Simulation summary

r²SCAN+rVV10 run on SmIrSb (space group Pnma, no. 62), (201) face finished: surface formation energy = 1.4 J/m²
Boltzmann equation in r²SCAN run on CaGa2Te4 (space group Cccm, no. 66) finished: off-diagonal fraction κ_OD/κ_L at 300 K (BTE, r2SCAN) = 9.09 %, ratio of maximum to minimum directional lattice thermal conductivity at 300 K from the Boltzmann transport equation with the r2SCAN functional = 2.31, κ_lat along the lowest-conductivity axis (T = 300 K, BTE, r²SCAN) = 0.81 W/m·K, mean phonon Γ/ω at 300 K (r2SCAN BTE) = 3.06 %, average lattice thermal conductivity at 300 K (r2SCAN) = 1.18 W/m·K